| formula | case | functional | remark | result |
|---|---|---|---|---|
| H2O2* → OOH* + H* step on an Rh(111) slab with 2.5 Me-amd per nm² already adsorbed | 1.57 nm² cell, Me-amd: N,N'-dimethylacetamidinate | harmonic transition-state theory on optB88-vdW//rev-vdW-DF2 | the same calculation in rev-vdW-DF2 missed its lab check on clean surfaces' barriers; any barrier to entering the layer is left out; may be too fast, as any rise to the separated fragments isn't counted; a reactant or product has no intact minimum | log10 of the reactive sticking coefficient at 300 °C, neglecting site blocking by the layer 0.0 |
| the reaction H2O* → OH* + H* on Ru(0001) precovered with 2.9 CH2CHCH2 per nm² | 1.02 nm² cell | harmonic transition-state theory on RPBE//rev-vdW-DF2 | any barrier to entering the layer is left out | log10 of the reactive sticking coefficient at 300 °C, neglecting site blocking by the layer -8.8 |
| Mo(CH2CHCH2)4* dissociation into Mo(CH2CHCH2)3* and CH2CHCH2* on Mo(110) with 9.1 preadsorbed NH per nm² | simulation cell of 1.75 nm² in the surface plane | harmonic transition-state theory on optB88-vdW//rev-vdW-DF2 | the same calculation in rev-vdW-DF2 missed its lab check on clean surfaces' barriers; the layer has a lower arrangement that the search missed; any barrier to entering the layer is left out; may be too fast, as any rise to the separated fragments isn't counted | log10 of the reactive sticking coefficient at 300 °C, neglecting site blocking by the layer 0.0 |
| the reaction HCOOH* → HCO* + OH* on Ir(211) precovered with 1.6 (Cp) per nm² | 1.82 nm² cell | harmonic transition-state theory on rev-vdW-DF2 | this method missed its lab check on clean surfaces' barriers; any barrier to entering the layer is left out | log10 of the reactive sticking coefficient at 300 °C, neglecting site blocking by the layer -0.1 |
| reaction Ru(acac)2(CO)2* → Ru(CH3C(O)CC(CH3)O)(acac)(CO)2* + H* on Al-terminated RuAl(100) precovered with 1.9 CH3CH(CH2)CH3 per nm² | 1.61 nm² cell, acac: acetylacetonate | harmonic transition-state theory on r²SCAN+rVV10//rev-vdW-DF2 | the same calculation in rev-vdW-DF2 missed its lab check on clean surfaces' barriers; any barrier to entering the layer is left out; may be too fast, as any rise to the separated fragments isn't counted | log10 of the reactive sticking coefficient at 300 °C, neglecting site blocking by the layer 0.0 |
| the reaction Al(Me-amd)(C2H5)2* → Al(Me-amd)(C2H5)* + C2H5* on Al/Sc-terminated Al3Sc(111) | Me-amd: N,N'-dimethylacetamidinate | harmonic transition-state theory on rev-vdW-DF2 | this method missed its lab check on barriers | log10 of the reactive sticking coefficient at 300 °C -0.8 |